## LaPuBr5 [P21/m]
r²SCAN+rVV10 results
effective valence band density of states (300 K): 3.9e+20 cm^-3
splitting between the top valence band and the next same-spin band: 0.00 eV